Relaxed structures from a DFT study of Ta on Si's site at the Si core of the basal 90° Shockley partial in SiC (P63mc)

They can include metastable forms and reference structures, such as a clean host or a free molecule. Learned potentials proposed many of the starting structures, and made any amorphous part.

The defect in the dipole's cell (C448Si447Ta, net moment 1 μB), relaxed in r2SCAN:
896
Lattice="19.5527 -20.1928 -1.5565 17.7566 20.1928 1.5522 0 0 12.3107" pbc="T T T"
Si 8.975 -2.386 -0.185
C 8.891 -5.503 -0.064
C 17.583 -17.965 -0.012
Si 19.373 -17.342 -0.008
C 19.456 -15.449 -0.01
Si 15.939 -14.795 -0.011
Si 21.244 -14.823 -0.011
C 15.97 -12.905 -0.011
C 21.284 -12.921 -0.013
Si 14.205 -12.275 -0.013
Si 19.512 -12.287 -0.012
Si 24.853 -12.311 -0.02
C 14.205 -10.401 -0.013
C 19.521 -10.395 -0.011
C 24.866 -10.399 -0.014
Si 12.429 -9.79 -0.015
Si 17.743 -9.765 -0.011
Si 23.084 -9.756 -0.012
Si 28.434 -9.764 -0.016
C 12.412 -7.916 -0.02
C 17.722 -7.872 -0.01
C 23.077 -7.845 -0.009
C 28.444 -7.835 -0.009
Si 8.884 -7.351 -0.036
Si 14.172 -7.282 -0.013
Si 19.491 -7.24 -0.009
Si 24.859 -7.201 -0.008
Si 30.238 -7.213 -0.014
C 14.131 -5.405 -0.009
C 19.437 -5.35 -0.007
C 24.831 -5.29 -0.002
C 30.267 -5.298 -0.016
Si 10.645 -4.886 -0.019
Si 5.41 -4.811 -0.021
Si 15.875 -4.748 -0.006
Si 21.202 -4.705 -0.008
Si 32.088 -4.696 -0.009
Si 26.623 -4.632 0.035
C 10.654 -3.055 -0.009
C 5.492 -2.925 -0.019
C 15.774 -2.857 0.001
C 21.086 -2.81 -0.01
C 32.175 -2.793 -0.012
Si 13.989 -2.254 0.003
Si 3.792 -2.238 0.011
Si 19.265 -2.197 -0.005
Si 24.65 -2.11 0.016
Si 30.391 -2.118 -0.016
C 13.784 -0.366 0.028
C 19.05 -0.312 -0.002
C 36.012 -0.304 -0.007
C 26.57 -2.708 0.1
C 4.057 -0.345 0.071
Si 5.934 0.244 0.123
Si 11.991 0.229 0.071
Si 27.16 0.537 0.417
Si 9.406 0.204 1.202
C 8.073 -3.027 1.362
Si 25.063 0.546 1.428
C 8.967 2.095 1.413
C 20.235 -17.98 1.533
C 22.121 -15.465 1.529
C 16.807 -15.432 1.527
Si 23.92 -14.851 1.522
Si 18.585 -14.808 1.527
C 13.325 -12.881 1.527
C 18.624 -12.912 1.527
C 23.954 -12.939 1.521
Si 16.857 -12.281 1.526
Si 22.179 -12.295 1.525
C 11.549 -10.408 1.525
C 16.86 -10.397 1.526
C 22.191 -10.394 1.527
C 27.54 -10.411 1.523
Si 9.773 -9.804 1.522
Si 15.085 -9.776 1.526
Si 20.409 -9.762 1.528
Si 25.761 -9.756 1.525
C 9.766 -7.94 1.51
C 15.064 -7.893 1.525
C 20.392 -7.861 1.53
C 25.763 -7.834 1.53
Si 11.53 -7.324 1.525
Si 16.825 -7.256 1.529
Si 22.168 -7.225 1.53
Si 27.552 -7.195 1.536
C 6.258 -5.454 1.515
C 11.51 -5.463 1.529
C 16.773 -5.371 1.532
C 22.119 -5.33 1.532
C 27.562 -5.278 1.548
Si 8.031 -4.876 1.457
Si 13.243 -4.786 1.529
Si 18.527 -4.725 1.532
Si 23.893 -4.676 1.533
Si 29.389 -4.663 1.536
C 2.892 -2.87 1.541
C 13.168 -2.896 1.542
C 18.413 -2.832 1.535
C 23.774 -2.781 1.534
C 29.462 -2.766 1.539
Si 6.374 -2.357 1.526
Si 11.397 -2.311 1.526
Si 16.61 -2.216 1.542
Si 21.936 -2.173 1.534
Si 33.126 -2.176 1.531
C 21.679 -0.292 1.533
C 33.377 -0.284 1.51
Si 19.885 0.33 1.542
Si 35.171 0.335 1.529
Si 29.942 0.39 1.533
C 19.718 2.222 1.543
Si 5.183 2.797 1.544
Si 10.752 2.757 1.515
Si 16.151 2.822 1.546
Si 21.46 2.869 1.541
Si 31.859 2.893 1.544
C 5.249 4.697 1.535
C 10.687 4.659 1.531
C 16.066 4.712 1.543
C 21.391 4.753 1.545
C 31.92 4.779 1.543
Si 7.057 5.307 1.509
Si 12.469 5.315 1.54
Si 17.836 5.356 1.542
Si 23.141 5.41 1.55
Si 28.422 5.461 1.546
C 7.078 7.229 1.527
C 12.444 7.225 1.541
C 17.797 7.251 1.543
C 23.115 7.288 1.545
C 28.424 7.325 1.541
Si 10.655 7.852 1.538
Si 16.012 7.87 1.543
Si 21.339 7.891 1.543
Si 26.649 7.92 1.546
C 10.659 9.769 1.542
C 16.007 9.764 1.544
C 21.328 9.768 1.542
C 26.644 9.781 1.537
Si 14.23 10.4 1.544
Si 19.557 10.398 1.543
Si 24.867 10.386 1.539
C 14.253 12.307 1.547
C 19.572 12.288 1.544
C 24.866 12.253 1.534
Si 16.042 12.929 1.547
Si 21.348 12.9 1.542
C 16.099 14.823 1.549
C 21.391 14.782 1.543
Si 17.894 15.45 1.55
Si 27.668 -2.099 1.608
C 11.156 -0.421 1.592
C 1.348 -0.317 1.55
C 16.39 -0.331 1.56
Si 3.154 0.303 1.567
Si 14.569 0.285 1.584
C 3.355 2.194 1.551
C 14.38 2.178 1.55
C 30.083 2.286 1.56
C 24.897 2.399 1.554
Si 26.652 2.998 1.598
C 26.659 4.853 1.571
C 18.008 17.346 1.556
Si 16.259 17.994 1.553
C 28.173 -0.246 1.744
C 6.746 -0.522 1.759
C 8.278 -0.526 2.472
Si 8.809 -2.357 2.906
Si 8.883 -7.338 3.044
C 8.879 -5.478 3.02
Si 10.619 -4.831 3.049
Si 24.675 -2.118 3.043
C 24.375 -0.237 3.004
C 30.828 -0.249 3.024
Si 7.942 2.719 2.972
C 7.954 4.641 3.026
C 17.58 -17.964 3.066
Si 19.37 -17.34 3.069
C 19.454 -15.447 3.067
Si 15.95 -14.781 3.066
Si 21.242 -14.822 3.066
C 15.977 -12.896 3.067
C 21.283 -12.92 3.064
Si 14.208 -12.276 3.067
Si 19.511 -12.287 3.066
Si 24.855 -12.313 3.058
C 14.207 -10.403 3.066
C 19.521 -10.395 3.067
C 24.867 -10.4 3.064
Si 12.432 -9.794 3.063
Si 17.742 -9.766 3.067
Si 23.085 -9.757 3.066
Si 28.434 -9.764 3.065
C 12.419 -7.925 3.059
C 17.72 -7.874 3.068
C 23.077 -7.846 3.068
C 28.445 -7.837 3.074
Si 14.174 -7.283 3.063
Si 19.489 -7.241 3.069
Si 24.859 -7.201 3.068
Si 30.238 -7.21 3.077
C 14.134 -5.406 3.064
C 19.435 -5.352 3.071
C 24.832 -5.291 3.069
C 30.267 -5.293 3.087
Si 5.411 -4.817 3.065
Si 15.875 -4.746 3.071
Si 21.199 -4.707 3.071
Si 32.092 -4.7 3.076
Si 26.623 -4.626 3.072
C 5.498 -2.939 3.073
C 10.576 -2.936 3.056
C 15.771 -2.853 3.079
C 21.079 -2.815 3.072
C 32.189 -2.804 3.081
C 26.569 -2.693 3.07
Si 3.787 -2.247 3.081
Si 13.98 -2.248 3.086
Si 19.262 -2.198 3.076
Si 30.418 -2.113 3.075
C 13.699 -0.366 3.141
C 3.974 -0.349 3.111
C 19.044 -0.314 3.077
C 36.014 -0.303 3.076
Si 5.767 0.241 3.147
Si 0.511 0.321 3.094
Si 17.244 0.312 3.088
Si 22.537 0.361 3.051
Si 32.573 0.359 3.056
C 6.069 2.131 3.067
C 11.661 2.119 3.087
C 17.067 2.205 3.083
C 22.344 2.25 3.082
C 32.713 2.255 3.077
C 27.525 2.379 3.139
Si 2.49 2.831 3.093
Si 13.452 2.782 3.09
Si 18.82 2.845 3.08
Si 24.058 2.94 3.099
Si 34.488 2.871 3.077
Si 29.276 3.001 3.089
C 13.376 4.68 3.081
C 18.738 4.731 3.081
C 24.023 4.81 3.099
C 29.298 4.853 3.08
Si 9.758 5.278 3.065
Si 15.156 5.335 3.082
Si 20.496 5.376 3.082
Si 31.069 5.437 3.081
Si 25.776 5.453 3.101
C 9.758 7.206 3.075
C 15.122 7.238 3.082
C 20.461 7.265 3.082
C 25.766 7.318 3.087
Si 7.978 7.861 3.07
Si 13.333 7.859 3.082
Si 18.682 7.879 3.081
Si 23.991 7.909 3.084
Si 29.309 7.921 3.08
C 13.333 9.765 3.083
C 18.672 9.766 3.082
C 23.982 9.774 3.079
Si 11.554 10.415 3.082
Si 16.899 10.399 3.083
Si 22.21 10.393 3.08
C 11.571 12.339 3.087
C 16.92 12.297 3.085
C 22.217 12.273 3.08
Si 13.369 12.948 3.086
Si 18.701 12.919 3.084
Si 23.991 12.87 3.073
C 13.416 14.847 3.088
C 18.756 14.808 3.087
Si 20.541 15.428 3.085
Si 15.227 15.465 3.089
C 15.335 17.363 3.091
Si 18.915 17.979 3.095
Si 11.82 0.219 3.187
Si 27.876 0.566 3.435
Si 8.34 0.213 4.293
C 8.059 -3.006 4.496
Si 29.978 0.539 4.477
C 8.796 2.081 4.503
C 20.231 -17.978 4.608
Si 22.038 -17.359 4.611
C 22.119 -15.464 4.604
C 16.806 -15.433 4.605
Si 18.585 -14.809 4.607
Si 23.919 -14.849 4.597
C 13.323 -12.887 4.606
C 18.624 -12.912 4.606
C 23.953 -12.939 4.597
Si 16.857 -12.28 4.606
Si 22.178 -12.295 4.602
C 11.55 -10.409 4.602
C 16.86 -10.397 4.606
C 22.191 -10.395 4.605
C 27.539 -10.412 4.6
Si 9.774 -9.806 4.597
Si 15.085 -9.774 4.604
Si 20.409 -9.761 4.606
Si 25.761 -9.756 4.603
C 9.766 -7.943 4.583
C 15.063 -7.89 4.604
C 20.393 -7.86 4.607
C 25.762 -7.832 4.608
Si 11.529 -7.322 4.589
Si 16.824 -7.256 4.606
Si 22.17 -7.223 4.607
Si 27.547 -7.185 4.611
C 6.258 -5.461 4.597
C 11.508 -5.457 4.582
C 16.772 -5.371 4.61
C 22.125 -5.325 4.609
C 27.537 -5.252 4.62
Si 8.022 -4.867 4.556
Si 13.249 -4.798 4.604
Si 18.527 -4.726 4.611
Si 23.903 -4.67 4.607
Si 29.341 -4.608 4.611
C 2.894 -2.865 4.622
C 13.183 -2.918 4.613
C 18.411 -2.833 4.615
C 23.807 -2.765 4.6
C 29.338 -2.628 4.608
Si 11.416 -2.364 4.626
Si 6.378 -2.298 4.609
Si 16.611 -2.217 4.618
Si 21.948 -2.171 4.605
Si 33.137 -2.176 4.609
C 1.362 -0.317 4.644
C 16.404 -0.331 4.625
C 21.692 -0.291 4.589
C 33.382 -0.285 4.603
Si 14.594 0.287 4.641
Si 19.889 0.329 4.607
Si 35.171 0.337 4.616
Si 25.094 0.394 4.585
C 3.369 2.189 4.635
C 14.396 2.18 4.624
C 19.715 2.221 4.618
C 24.949 2.292 4.625
C 30.142 2.392 4.617
Si 10.683 2.684 4.599
Si 5.203 2.782 4.628
Si 16.159 2.825 4.622
Si 21.455 2.868 4.618
Si 31.894 2.937 4.616
C 10.654 4.619 4.611
C 5.256 4.687 4.616
C 16.07 4.714 4.62
C 21.388 4.754 4.621
C 26.656 4.843 4.639
C 31.941 4.81 4.618
Si 7.064 5.294 4.588
Si 12.452 5.295 4.617
Si 17.838 5.357 4.62
Si 23.134 5.423 4.625
Si 28.422 5.453 4.627
C 7.08 7.221 4.604
C 12.436 7.214 4.618
C 17.798 7.252 4.621
C 23.111 7.296 4.623
C 28.424 7.32 4.621
Si 10.653 7.852 4.615
Si 16.013 7.87 4.62
Si 21.337 7.894 4.621
Si 26.649 7.921 4.622
C 10.659 9.769 4.619
C 16.008 9.765 4.621
C 21.326 9.77 4.62
C 26.644 9.78 4.614
Si 14.231 10.402 4.621
Si 19.556 10.398 4.621
Si 24.868 10.389 4.616
C 14.254 12.309 4.624
C 19.571 12.288 4.622
C 24.867 12.258 4.611
Si 16.043 12.929 4.624
Si 21.347 12.9 4.62
C 16.099 14.823 4.626
C 21.39 14.78 4.622
Si 17.895 15.451 4.627
C 18.009 17.348 4.633
Si 16.26 17.994 4.631
Si 27.372 -2.065 4.658
C 6.595 -0.402 4.688
C 26.852 -0.232 4.742
Si 3.182 0.298 4.668
Si 26.66 2.985 4.657
C 11.025 -0.534 4.836
C 9.483 -0.554 5.513
Si 8.975 -2.386 5.97
C 17.578 -17.965 6.144
Si 19.37 -17.342 6.148
C 19.455 -15.449 6.146
Si 15.94 -14.793 6.144
Si 21.243 -14.824 6.145
C 15.971 -12.903 6.144
C 21.284 -12.921 6.143
Si 14.206 -12.275 6.144
Si 19.512 -12.288 6.144
Si 24.853 -12.311 6.136
C 14.205 -10.401 6.142
C 19.521 -10.395 6.144
C 24.866 -10.399 6.141
Si 12.429 -9.79 6.141
Si 17.743 -9.765 6.144
Si 23.084 -9.757 6.144
Si 28.434 -9.764 6.14
C 12.412 -7.916 6.136
C 17.721 -7.872 6.145
C 23.075 -7.847 6.146
C 28.444 -7.835 6.146
Si 8.884 -7.352 6.12
Si 14.172 -7.282 6.143
Si 19.491 -7.24 6.146
Si 24.857 -7.202 6.147
Si 30.238 -7.211 6.138
C 8.891 -5.503 6.092
C 14.131 -5.405 6.147
C 19.437 -5.35 6.149
C 30.266 -5.295 6.133
Si 10.645 -4.886 6.136
Si 5.41 -4.811 6.134
Si 15.875 -4.748 6.149
Si 21.202 -4.706 6.148
Si 32.087 -4.693 6.144
C 10.654 -3.056 6.146
C 5.492 -2.925 6.137
C 21.086 -2.81 6.147
C 32.172 -2.789 6.137
Si 30.387 -2.109 6.127
C 24.251 -0.255 6.116
C 30.7 -0.22 6.059
Si 22.495 0.354 6.138
Si 32.523 0.371 6.117
C 11.688 2.121 6.142
Si 7.953 2.722 6.091
Si 24.058 2.938 6.149
C 7.958 4.644 6.126
Si 9.759 5.282 6.145
Si 7.978 7.861 6.147
C 24.827 -5.293 6.151
Si 26.616 -4.634 6.174
C 15.774 -2.857 6.157
C 26.553 -2.711 6.218
Si 13.989 -2.254 6.159
Si 3.792 -2.237 6.167
Si 19.265 -2.197 6.152
Si 24.642 -2.118 6.165
C 13.784 -0.366 6.183
C 4.057 -0.345 6.228
C 19.053 -0.312 6.156
C 36.011 -0.303 6.155
Si 11.991 0.228 6.227
Si 0.5 0.323 6.17
Si 17.239 0.311 6.168
C 6.1 2.14 6.184
C 17.065 2.204 6.164
C 22.341 2.249 6.152
C 32.706 2.257 6.152
C 27.505 2.369 6.203
Si 13.464 2.794 6.154
Si 18.821 2.842 6.16
Si 34.486 2.869 6.157
Si 29.266 2.958 6.163
C 13.381 4.687 6.156
C 18.738 4.73 6.16
C 24.023 4.808 6.155
C 29.29 4.827 6.164
Si 15.159 5.338 6.157
Si 20.497 5.375 6.16
Si 31.063 5.427 6.158
Si 25.775 5.458 6.168
C 9.759 7.209 6.152
C 15.123 7.239 6.158
C 20.461 7.264 6.16
C 25.766 7.321 6.161
Si 13.334 7.858 6.156
Si 18.682 7.879 6.16
Si 23.991 7.91 6.16
Si 29.31 7.921 6.159
C 13.335 9.763 6.159
C 18.672 9.766 6.16
C 23.982 9.775 6.156
Si 11.557 10.411 6.159
Si 16.899 10.399 6.161
Si 22.21 10.393 6.158
C 11.577 12.327 6.163
C 16.92 12.297 6.163
C 22.217 12.272 6.158
Si 13.372 12.945 6.164
Si 18.701 12.919 6.162
Si 23.992 12.867 6.152
C 13.422 14.844 6.168
C 18.756 14.809 6.165
Si 20.541 15.431 6.164
Si 15.229 15.464 6.167
C 15.342 17.361 6.17
Si 18.916 17.98 6.176
Si 5.934 0.244 6.279
Si 27.178 0.544 6.431
Si 9.406 0.204 7.357
C 8.073 -3.027 7.518
Si 8.031 -4.876 7.612
C 28.23 -0.345 7.586
Si 29.964 0.405 7.629
Si 25.097 0.542 7.584
C 8.967 2.095 7.568
C 20.232 -17.98 7.689
C 22.12 -15.466 7.685
C 16.805 -15.433 7.682
Si 23.92 -14.851 7.677
Si 18.583 -14.808 7.683
C 13.326 -12.883 7.683
C 18.623 -12.912 7.682
C 23.954 -12.939 7.677
Si 16.856 -12.281 7.682
Si 22.179 -12.295 7.681
C 11.55 -10.41 7.681
C 16.86 -10.397 7.682
C 22.191 -10.394 7.683
C 27.54 -10.411 7.678
Si 9.773 -9.806 7.677
Si 15.084 -9.776 7.682
Si 20.409 -9.761 7.684
Si 25.761 -9.756 7.681
C 9.765 -7.941 7.666
C 15.064 -7.893 7.681
C 20.393 -7.861 7.685
C 25.763 -7.833 7.685
Si 11.53 -7.324 7.681
Si 16.825 -7.256 7.684
Si 22.169 -7.225 7.685
Si 27.551 -7.192 7.689
C 6.258 -5.455 7.671
C 11.51 -5.463 7.684
C 16.773 -5.371 7.687
C 22.121 -5.329 7.688
C 27.56 -5.271 7.698
Si 13.243 -4.787 7.685
Si 18.528 -4.725 7.688
Si 23.895 -4.675 7.689
Si 29.395 -4.672 7.69
C 2.891 -2.87 7.697
C 13.168 -2.896 7.697
C 18.413 -2.832 7.691
C 23.78 -2.778 7.693
C 29.47 -2.785 7.688
Si 6.374 -2.357 7.681
Si 11.397 -2.311 7.681
Si 16.61 -2.216 7.698
Si 21.94 -2.173 7.69
Si 33.117 -2.175 7.684
Si 27.67 -2.134 7.683
C 11.155 -0.421 7.748
C 1.347 -0.317 7.708
C 16.39 -0.331 7.715
C 21.692 -0.291 7.689
C 33.352 -0.281 7.667
Si 3.154 0.303 7.724
Si 14.569 0.285 7.739
Si 19.892 0.33 7.697
Si 35.159 0.336 7.687
C 3.354 2.194 7.707
C 14.38 2.178 7.706
C 19.722 2.222 7.698
C 30.086 2.296 7.692
C 24.905 2.392 7.7
Si 5.182 2.797 7.7
Si 10.752 2.757 7.671
Si 16.151 2.822 7.702
Si 21.464 2.868 7.695
Si 31.861 2.9 7.692
Si 26.644 3.026 7.724
C 5.249 4.697 7.691
C 10.687 4.659 7.686
C 16.066 4.712 7.698
C 21.393 4.752 7.699
C 31.923 4.783 7.696
C 26.657 4.872 7.71
Si 7.056 5.307 7.664
Si 12.469 5.315 7.695
Si 17.836 5.356 7.698
Si 23.144 5.408 7.703
Si 28.427 5.458 7.703
C 7.077 7.229 7.682
C 12.444 7.225 7.696
C 17.797 7.251 7.698
C 23.117 7.287 7.7
C 28.426 7.324 7.697
Si 10.655 7.852 7.693
Si 16.012 7.87 7.698
Si 21.34 7.89 7.699
Si 26.651 7.918 7.7
C 10.659 9.77 7.697
C 16.007 9.764 7.699
C 21.328 9.767 7.697
C 26.644 9.779 7.692
Si 14.23 10.4 7.699
Si 19.558 10.397 7.699
Si 24.868 10.386 7.694
C 14.253 12.307 7.703
C 19.573 12.288 7.7
C 24.867 12.253 7.69
Si 16.042 12.929 7.703
Si 21.348 12.9 7.697
C 16.099 14.823 7.706
C 21.391 14.782 7.699
Si 17.894 15.45 7.705
C 18.008 17.346 7.712
Si 16.259 17.994 7.709
C 6.747 -0.522 7.914
C 8.278 -0.527 8.627
Si 8.809 -2.357 9.061
Si 7.942 2.719 9.127
C 17.573 -17.965 9.221
Si 19.366 -17.341 9.225
C 19.452 -15.448 9.223
Si 15.948 -14.783 9.223
Si 21.241 -14.823 9.222
C 15.977 -12.898 9.222
C 21.282 -12.92 9.22
Si 14.208 -12.278 9.223
Si 19.511 -12.288 9.222
Si 24.855 -12.312 9.213
C 14.207 -10.404 9.221
C 19.521 -10.395 9.222
C 24.868 -10.4 9.219
Si 12.432 -9.794 9.219
Si 17.742 -9.766 9.222
Si 23.086 -9.756 9.221
Si 28.434 -9.763 9.22
C 12.419 -7.926 9.214
C 17.721 -7.873 9.223
C 23.079 -7.843 9.224
C 28.444 -7.835 9.229
Si 8.883 -7.339 9.2
Si 14.174 -7.283 9.218
Si 19.49 -7.241 9.224
Si 24.862 -7.198 9.224
Si 30.238 -7.214 9.233
C 8.879 -5.479 9.175
C 14.134 -5.406 9.22
C 19.436 -5.351 9.227
C 24.838 -5.284 9.225
C 30.268 -5.302 9.243
Si 5.411 -4.817 9.22
Si 10.619 -4.831 9.204
Si 15.875 -4.746 9.226
Si 21.201 -4.707 9.227
Si 32.091 -4.702 9.231
Si 26.631 -4.619 9.228
C 5.498 -2.939 9.228
C 10.576 -2.936 9.212
C 15.771 -2.853 9.234
C 21.082 -2.814 9.228
C 32.182 -2.804 9.235
C 26.591 -2.665 9.221
Si 3.787 -2.247 9.236
Si 13.98 -2.248 9.241
Si 19.264 -2.198 9.231
Si 24.687 -2.112 9.202
Si 30.406 -2.126 9.231
C 19.045 -0.314 9.23
C 30.765 -0.251 9.179
C 36.003 -0.302 9.233
C 24.398 -0.232 9.171
Si 0.505 0.321 9.25
Si 17.245 0.312 9.242
Si 22.546 0.364 9.21
Si 32.538 0.367 9.214
C 6.069 2.131 9.223
C 11.661 2.119 9.242
C 17.068 2.205 9.238
C 22.349 2.25 9.236
C 32.701 2.257 9.232
Si 2.488 2.831 9.248
Si 13.452 2.782 9.245
Si 18.822 2.845 9.235
Si 34.481 2.87 9.233
Si 29.273 2.966 9.25
C 7.954 4.641 9.182
C 13.376 4.68 9.236
C 18.739 4.732 9.236
C 29.304 4.838 9.236
Si 9.759 5.278 9.22
Si 15.156 5.335 9.238
Si 20.498 5.376 9.237
Si 31.069 5.434 9.236
C 9.758 7.207 9.231
C 15.122 7.238 9.237
C 20.462 7.264 9.237
C 25.768 7.316 9.243
Si 7.978 7.861 9.225
Si 13.333 7.859 9.237
Si 18.682 7.879 9.237
Si 23.993 7.907 9.239
Si 29.311 7.919 9.236
C 13.333 9.765 9.239
C 18.672 9.766 9.237
C 23.983 9.773 9.234
Si 11.554 10.416 9.237
Si 16.899 10.399 9.238
Si 22.211 10.393 9.236
C 11.571 12.339 9.24
C 16.92 12.297 9.24
C 22.217 12.272 9.235
Si 13.369 12.948 9.24
Si 18.701 12.919 9.24
Si 23.991 12.87 9.228
C 13.415 14.848 9.242
C 18.755 14.808 9.243
Si 20.541 15.428 9.24
Si 15.224 15.466 9.243
C 15.33 17.366 9.245
C 13.698 -0.366 9.296
C 3.974 -0.349 9.266
Si 5.767 0.241 9.302
Si 11.82 0.22 9.343
C 27.493 2.464 9.271
Si 24.065 2.936 9.254
C 24.027 4.806 9.252
Si 25.78 5.45 9.257
Si 18.914 17.98 9.251
Ta 27.834 0.451 9.445
Si 8.34 0.214 10.449
C 9.766 -7.943 10.738
Si 11.529 -7.322 10.744
C 11.508 -5.457 10.737
Si 8.022 -4.867 10.711
C 8.059 -3.006 10.651
C 21.689 -0.29 10.741
Si 29.954 0.516 10.711
C 8.796 2.081 10.658
Si 7.064 5.294 10.743
C 20.231 -17.978 10.762
Si 22.038 -17.359 10.766
C 22.119 -15.464 10.759
C 16.805 -15.435 10.762
Si 18.584 -14.809 10.763
Si 23.919 -14.849 10.752
C 13.322 -12.89 10.762
C 18.623 -12.913 10.761
C 23.954 -12.938 10.752
Si 16.856 -12.281 10.762
Si 22.179 -12.295 10.758
C 11.55 -10.41 10.757
C 16.86 -10.397 10.762
C 22.192 -10.394 10.76
C 27.539 -10.412 10.755
Si 9.774 -9.807 10.752
Si 15.085 -9.774 10.76
Si 20.41 -9.76 10.761
Si 25.761 -9.755 10.758
C 15.063 -7.89 10.759
C 20.395 -7.859 10.762
C 25.762 -7.831 10.763
Si 16.824 -7.256 10.762
Si 22.172 -7.221 10.763
Si 27.547 -7.183 10.767
C 6.258 -5.461 10.752
C 16.773 -5.37 10.765
C 22.129 -5.323 10.764
C 27.539 -5.248 10.78
Si 13.249 -4.798 10.759
Si 18.527 -4.726 10.766
Si 23.908 -4.666 10.764
Si 29.348 -4.619 10.77
C 2.893 -2.865 10.777
C 13.182 -2.918 10.769
C 18.411 -2.833 10.769
C 23.816 -2.761 10.757
C 29.35 -2.653 10.774
Si 11.416 -2.364 10.782
Si 6.378 -2.298 10.764
Si 16.611 -2.217 10.773
Si 21.952 -2.17 10.761
Si 33.129 -2.177 10.765
Si 27.398 -2.085 10.847
C 6.595 -0.402 10.843
C 1.362 -0.317 10.797
C 16.404 -0.331 10.78
C 33.354 -0.283 10.76
Si 3.181 0.298 10.823
Si 14.594 0.287 10.796
Si 19.888 0.329 10.76
Si 35.157 0.337 10.771
Si 25.102 0.399 10.774
C 3.368 2.189 10.79
C 14.396 2.18 10.779
C 19.716 2.222 10.772
C 24.939 2.295 10.792
C 30.138 2.383 10.795
Si 10.683 2.684 10.754
Si 5.203 2.782 10.783
Si 16.159 2.825 10.776
Si 21.457 2.868 10.773
Si 31.888 2.934 10.781
Si 26.65 2.982 10.833
C 10.654 4.619 10.766
C 5.256 4.687 10.771
C 16.07 4.714 10.775
C 21.39 4.754 10.775
C 26.656 4.842 10.804
C 31.939 4.807 10.775
Si 12.452 5.295 10.772
Si 17.838 5.357 10.775
Si 23.137 5.421 10.78
Si 28.426 5.443 10.782
C 7.08 7.221 10.76
C 12.436 7.214 10.773
C 17.799 7.252 10.776
C 23.113 7.294 10.777
C 28.426 7.314 10.776
Si 10.653 7.853 10.77
Si 16.013 7.87 10.775
Si 21.338 7.893 10.776
Si 26.651 7.916 10.779
C 10.658 9.77 10.774
C 16.007 9.765 10.776
C 21.327 9.769 10.775
C 26.644 9.776 10.77
Si 14.231 10.403 10.776
Si 19.557 10.398 10.776
Si 24.869 10.387 10.771
C 14.253 12.309 10.779
C 19.572 12.287 10.778
C 24.868 12.257 10.767
Si 16.042 12.93 10.779
Si 21.347 12.899 10.775
C 16.098 14.825 10.781
C 21.39 14.78 10.777
Si 17.894 15.451 10.782
C 18.006 17.349 10.788
Si 16.255 17.994 10.786
C 11.025 -0.534 10.992
C 26.85 -0.271 11.075
C 9.483 -0.554 11.668
Si 7.953 2.723 12.246
C 24.226 -0.253 12.278
C 30.688 -0.233 12.271
Si 0.501 0.323 12.322
Si 17.238 0.311 12.322
Si 22.481 0.356 12.293
Si 32.514 0.365 12.294
C 6.1 2.14 12.339
C 11.688 2.121 12.297
C 17.065 2.204 12.318
C 22.336 2.25 12.31
C 32.703 2.253 12.314
Si 13.464 2.794 12.309
Si 18.821 2.842 12.314
Si 24.052 2.943 12.313
Si 29.261 2.948 12.337
Si 34.483 2.867 12.315
C 7.958 4.644 12.281
C 13.381 4.687 12.311
C 18.738 4.73 12.314
C 24.022 4.811 12.314
C 29.289 4.821 12.325
Si 9.759 5.282 12.3
Si 15.159 5.338 12.312
Si 20.497 5.375 12.315
Si 31.06 5.424 12.315
Si 25.777 5.45 12.334
C 9.759 7.209 12.308
C 15.124 7.239 12.313
C 20.461 7.264 12.315
C 25.767 7.316 12.321
Si 7.978 7.861 12.302
Si 13.334 7.858 12.311
Si 18.682 7.879 12.315
Si 23.992 7.907 12.316
Si 29.309 7.92 12.313
C 13.335 9.763 12.314
C 18.672 9.766 12.315
C 23.983 9.773 12.311
Si 11.557 10.41 12.315
Si 16.898 10.399 12.316
Si 22.211 10.392 12.313
C 11.577 12.326 12.32
C 16.919 12.298 12.318
C 22.217 12.272 12.313
Si 13.371 12.945 12.32
Si 18.701 12.919 12.317
Si 23.992 12.867 12.307
C 13.421 14.844 12.323
C 18.755 14.809 12.32
Si 20.541 15.431 12.318
Si 15.228 15.465 12.322
C 15.337 17.364 12.325
Si 18.915 17.98 12.33
C 27.503 2.356 12.382
